Pt6GeSb (I4mm)
functional: PBE
density of states N(E) averaged over approximately E_F ± 0.2 eV: 0.688 states/eV per atom

ordered Sn0.5Ge0.5 (Imm2, #44), +3.6% uniaxial strain along [010], other dimensions held
functional: revPBE
density of states N(E) averaged over approximately E_F ± 0.2 eV: 0.120 states/eV per atom
E_strained − E_unstrained: 10.13 meV atom⁻¹
uniaxial stress σ (positive in tension): 2.589 GPa

TiNi2Co2Ge (P3m1, #156), at 5 GPa
functional: LDA
density of states N(E) averaged over approximately E_F ± 0.2 eV: 0.702 states/eV per atom

Hf5Sr (P2/m, #10), +2.25% uniaxial strain along [010]
functional: r2SCAN
density of states N(E) averaged over approximately E_F ± 0.2 eV: 1.131 states/eV per atom
E_strained − E_unstrained: 4.224 meV atom⁻¹
uniaxial stress σ (positive in tension): 2.528 GPa